First-principles data

crystal  symmetry  system  functional  remark  E_f [eV]
CaMnF6  R-3, #148  neutral Mn interstitial, supercell size: 32 atoms, reference: pure elements  HSE06  doubtful: it includes the strain energy of another functional's geometry  -3.4
Mg3AuN  Pm-3m  neutral Au vacancy, 40-atom cell, from the pure elements  PBEsol  doubtful  1.8
Cd3ZnO4  Cmmm  neutral Cd vacancy (site 2 of 2), 32-atom cell, from the pure elements  PBEsol  doubtful  3.7
Pb7SSe2Te4  P1, #1  neutral Pb interstitial, supercell size: 28 atoms, reference: pure elements  SCAN+rVV10  doubtful: it includes the strain energy of another functional's geometry  2.2
V15Ru  Pm-3m, #221  neutral vanadium vacancy (site 1 of 4), 32-atom host supercell, Ru-rich regime  r2SCAN  -  2.8
Ca4MgGa3  P4/mmm, #123  neutral Ga vacancy (site 2 of 3), supercell size: 32 atoms, reference: pure elements  r2SCAN  -  1.7
Zr8CN7  P4/mmm, #123  neutral N vacancy (site 4 of 4), supercell size: 32 atoms, reference: pure elements  rMS-RPBEl  doubtful: it includes the strain energy of another functional's geometry  2.8
Hf4BN3  Pm-3m, #221  neutral B vacancy, supercell size: 32 atoms, reference: pure elements  PET-MAD-S 1.6 (machine-learned potential)  -  1.1
Y8SiSe3S4  R-3m, #166  neutral S vacancy (site 2 of 2), supercell size: 32 atoms, reference: pure elements  r2SCAN  -  4.9
Ag2HgSiSe2Te2  C2, #5  neutral Ag interstitial, supercell size: 32 atoms, reference: pure elements  PBEsol  doubtful  0.8
Sc5Te8  C2/m, #12  neutral Te vacancy (site 2 of 3), 26-atom host supercell, Sc-rich regime  PET-MAD-S 1.6 (machine-learned potential)  -  -1.1
ordered ScRu2Ga0.5Al0.5  P4/mmm, #123  neutral Ru antisite on the Sc site (site 1 of 2), supercell size: 32 atoms, reference: pure elements  PET-OMat-S (machine-learned potential)  -  1.2
Y8ZnTe4Se3  R-3m  neutral Zn-on-Y antisite (next to 2 Se, 3 Te and 1 Zn), 32-atom cell, from the pure elements  PET-MAD-S 1.6 (machine-learned potential)  -  2.3
AuSnSb  P3m1  neutral Sn-on-Au antisite, 27-atom cell, from the pure elements  r²SCAN+D3(BJ)  doubtful: it includes the strain energy of another functional's geometry  0.4
BaIr2PdGa4  R-3m, #166  neutral Pd vacancy, supercell size: 32 atoms, reference: pure elements  PET-OMAD-S (machine-learned potential)  -  0.9
La4Zr3O12  R-3, #148  neutral La antisite on the Zr site (site 2 of 2), supercell size: 38 atoms, reference: pure elements  MACE-MPA-0 (machine-learned potential)  -  1.6
Pt9In2Bi  P4/mmm, #123  neutral Pt vacancy (site 2 of 4), supercell size: 24 atoms, reference: pure elements  HSE06  doubtful: it includes the strain energy of another functional's geometry  1.1
NbMo3S3Se5  Cm, #8  neutral Se vacancy (site 5 of 5), supercell size: 24 atoms, reference: pure elements  r²SCAN+rVV10  -  3.2
TaC  I4/mmm  neutral N interstitial, under -1.6% of biaxial strain in the (001) plane, 32-atom cell, C-rich  PET-MAD-S 1.6 (machine-learned potential)  -  4.3
ordered PtS0.25SeTe0.75  Cm, #8  neutral S antisite on the Pt site (next to 5 Se and 1 Te), supercell size: 24 atoms, reference: pure elements  rev-vdW-DF2  doubtful: it includes the strain energy of another functional's geometry  1.5
Nb2Ru7Al5  P2/m, #10  neutral Ru vacancy (site 1 of 4), supercell size: 28 atoms, reference: pure elements  r2SCAN  -  2.0
Sc5GaTe4  I4/m, #87  neutral Te vacancy, supercell size: 30 atoms, reference: pure elements  r²SCAN+SOC  doubtful: it includes the strain energy of another functional's geometry  3.9
Ag2Ti2HfS6  P-31m  neutral S-on-Ag antisite, 33-atom cell, from the pure elements  SCAN+rVV10  doubtful: it includes the strain energy of another functional's geometry  0.8
In2Al4AsSb5  P1, #1  neutral Al vacancy (site 1 of 4), supercell size: 24 atoms, reference: pure elements  r2SCAN  -  3.1
ScZrIrAg  F-43m  neutral Sc-on-Ag antisite, 32-atom cell, from the pure elements  PBEsol  -  0.6
Ta2Pd9Ni  P4/mmm, #123  neutral Ni vacancy, supercell size: 48 atoms, reference: pure elements  r²SCAN+rVV10  doubtful: it includes the strain energy of another functional's geometry  0.6
Y3ZnGa2  P-3m1, #164  neutral Y vacancy (next to 5 Ga and 3 Zn), supercell size: 36 atoms, reference: pure elements  HSE06  doubtful: it includes the strain energy of another functional's geometry  2.1
LaNiCu11  P-1  neutral Ni-on-Cu antisite (next to 12 Cu, 1 La and 1 Ni), 26-atom cell, from the pure elements  PET-OMat-S (machine-learned potential)  -  0.0
ordered WSSe0.5Te0.5  P3m1, #156  neutral S vacancy (site 2 of 4), supercell size: 36 atoms, reference: pure elements  LDA  doubtful: it includes the strain energy of another functional's geometry  4.2
RbHS  Cmcm, #63  neutral H interstitial, supercell size: 24 atoms, reference: pure elements  optB88-vdW  doubtful: it includes the strain energy of another functional's geometry  1.6
Ba2VPO7  Cm, #8  neutral H interstitial, supercell size: 33 atoms, reference: pure elements  PBEsol  -  0.6
Y5Ir2Pb  Fmmm  neutral Y vacancy (site 2 of 3), 32-atom cell, from the pure elements  PET-OMAD-S (machine-learned potential)  -  2.4